Simulation summary

Task: estimate the r²SCAN+rVV10 result for Ag2 Ge1 Te4 Tl2 (P2/c).
Answer: bulk modulus 34 GPa

Q: What does r²SCAN give for Na5ReO6 (C2/m)?
A: The bulk modulus is 65 GPa.

Task: estimate the r²SCAN result for Au1 Hf2 Pd3 (P4mm) (spin-unpolarized).
Answer: bulk modulus 175 GPa

Q: What does r²SCAN+rVV10 give for Mo1 Ta1 Te4 (Pmn21)?
A: The bulk modulus is 48 GPa.